Simulation summary

Boltzmann equation in PET-MAD, on a structure that the potential relaxed and DFT didn't predicts that CdGeAsP in I2<sub>1</sub>2<sub>1</sub>2<sub>1</sub>, #24 (temperature: 300) has a mean lattice thermal conductivity at 300 K by the Boltzmann equation in a learned potential of 8.58 W/(m K), a lattice thermal conductivity in its best direction at 300 K by the Boltzmann equation in a learned potential of 8.92 W/(m K), a lattice thermal conductivity in its worst direction at 300 K by the Boltzmann equation in a learned potential of 8.33 W/(m K), a ratio of the best direction's lattice thermal conductivity to the worst's at 300 K by the Boltzmann equation in a learned potential of 1.07, a mean lattice thermal conductivity with one isotope of each element at 300 K by the Boltzmann equation in a learned potential of 8.77 W/(m K) and a mean width of the phonons, as a share of their frequency, at 300 K by the Boltzmann equation in a learned potential of 1.10 %.

Boltzmann equation in PET-MAD, on a structure that the potential relaxed and DFT didn't predicts that magnesium silicon phosphide in I-42d, #122 (temperature: 300) has a mean lattice thermal conductivity at 300 K by the Boltzmann equation in a learned potential of 29.40 W/(m K), a lattice thermal conductivity in its best direction at 300 K by the Boltzmann equation in a learned potential of 29.82 W/(m K), a lattice thermal conductivity in its worst direction at 300 K by the Boltzmann equation in a learned potential of 28.55 W/(m K), a ratio of the best direction's lattice thermal conductivity to the worst's at 300 K by the Boltzmann equation in a learned potential of 1.04, a mean lattice thermal conductivity with one isotope of each element at 300 K by the Boltzmann equation in a learned potential of 30.12 W/(m K) and a mean width of the phonons, as a share of their frequency, at 300 K by the Boltzmann equation in a learned potential of 0.54 %.

Boltzmann equation in PET-MAD, on a structure that the potential relaxed and DFT didn't gives magnesium germanium nitride in Pna2<sub>1</sub>, #33 (temperature: 300) a mean lattice thermal conductivity at 300 K by the Boltzmann equation in a learned potential of 62.86 W/(m K), a lattice thermal conductivity in its best direction at 300 K by the Boltzmann equation in a learned potential of 67.58 W/(m K), a lattice thermal conductivity in its worst direction at 300 K by the Boltzmann equation in a learned potential of 59.89 W/(m K), a ratio of the best direction's lattice thermal conductivity to the worst's at 300 K by the Boltzmann equation in a learned potential of 1.13, a mean lattice thermal conductivity with one isotope of each element at 300 K by the Boltzmann equation in a learned potential of 69.05 W/(m K) and a mean width of the phonons, as a share of their frequency, at 300 K by the Boltzmann equation in a learned potential of 0.40 %.

Boltzmann equation in PET-MAD, on a structure that the potential relaxed and DFT didn't predicts that Cd<sub>4</sub>HgS<sub>5</sub> in R3m, #160 (temperature: 300) has a mean lattice thermal conductivity at 300 K by the Boltzmann equation in a learned potential of 2.34 W/(m K), a lattice thermal conductivity in its best direction at 300 K by the Boltzmann equation in a learned potential of 2.91 W/(m K), a lattice thermal conductivity in its worst direction at 300 K by the Boltzmann equation in a learned potential of 1.21 W/(m K), a ratio of the best direction's lattice thermal conductivity to the worst's at 300 K by the Boltzmann equation in a learned potential of 2.42, a mean lattice thermal conductivity with one isotope of each element at 300 K by the Boltzmann equation in a learned potential of 2.39 W/(m K) and a mean width of the phonons, as a share of their frequency, at 300 K by the Boltzmann equation in a learned potential of 3.33 %.

Boltzmann equation in PET-OMat, on a structure that the potential relaxed and DFT didn't gives ScMn<sub>2</sub>O<sub>6</sub> in P-31m, #162 (temperature: 300) (remark: without scattering by electrons or spins; metallic, and in good metals electrons carry most of the heat; the lattice part leaves out scattering by electrons, so may be too high) a mean lattice thermal conductivity at 300 K by the Boltzmann equation in a learned potential of 9.31 W/(m K), a lattice thermal conductivity in its best direction at 300 K by the Boltzmann equation in a learned potential of 10.65 W/(m K), a lattice thermal conductivity in its worst direction at 300 K by the Boltzmann equation in a learned potential of 6.64 W/(m K), a ratio of the best direction's lattice thermal conductivity to the worst's at 300 K by the Boltzmann equation in a learned potential of 1.60, a mean lattice thermal conductivity with one isotope of each element at 300 K by the Boltzmann equation in a learned potential of 9.32 W/(m K) and a lattice thermal conductivity along a at 300 K by the Boltzmann equation in a learned potential of 10.65 W/(m K).

Boltzmann equation in PET-MAD, on a structure that the potential relaxed and DFT didn't predicts that zinc sulfide in F-43m, #216 (temperature: 300) has a mean lattice thermal conductivity at 300 K by the Boltzmann equation in a learned potential of 44.97 W/(m K), a lattice thermal conductivity in its best direction at 300 K by the Boltzmann equation in a learned potential of 44.97 W/(m K), a lattice thermal conductivity in its worst direction at 300 K by the Boltzmann equation in a learned potential of 44.97 W/(m K), a ratio of the best direction's lattice thermal conductivity to the worst's at 300 K by the Boltzmann equation in a learned potential of 1.00, a mean lattice thermal conductivity with one isotope of each element at 300 K by the Boltzmann equation in a learned potential of 51.68 W/(m K) and a mean width of the phonons, as a share of their frequency, at 300 K by the Boltzmann equation in a learned potential of 1.83 %. Measurements on it find a thermal conductivity of 27 W/(m K) (cubic, single crystal, undoped).

Boltzmann equation in PET-MAD, on a structure that the potential relaxed and DFT didn't gives InMg<sub>2</sub>CuS<sub>4</sub> in I-42m, #121 (temperature: 300) a mean lattice thermal conductivity at 300 K by the Boltzmann equation in a learned potential of 8.27 W/(m K), a lattice thermal conductivity in its best direction at 300 K by the Boltzmann equation in a learned potential of 8.96 W/(m K), a lattice thermal conductivity in its worst direction at 300 K by the Boltzmann equation in a learned potential of 6.91 W/(m K), a ratio of the best direction's lattice thermal conductivity to the worst's at 300 K by the Boltzmann equation in a learned potential of 1.30, a mean lattice thermal conductivity with one isotope of each element at 300 K by the Boltzmann equation in a learned potential of 8.35 W/(m K) and a mean width of the phonons, as a share of their frequency, at 300 K by the Boltzmann equation in a learned potential of 2.51 %.

Boltzmann equation in PET-MAD, on a structure that the potential relaxed and DFT didn't gives beta-NaFeO2-type zinc germanium nitride (temperature: 300, grain: 20) a mean lattice thermal conductivity at 300 K by the Boltzmann equation in a learned potential of 68.68 W/(m K), a lattice thermal conductivity in its best direction at 300 K by the Boltzmann equation in a learned potential of 73.65 W/(m K), a lattice thermal conductivity in its worst direction at 300 K by the Boltzmann equation in a learned potential of 64.12 W/(m K), a ratio of the best direction's lattice thermal conductivity to the worst's at 300 K by the Boltzmann equation in a learned potential of 1.15, a mean lattice thermal conductivity with one isotope of each element at 300 K by the Boltzmann equation in a learned potential of 74.88 W/(m K) and a mean width of the phonons, as a share of their frequency, at 300 K by the Boltzmann equation in a learned potential of 0.71 %.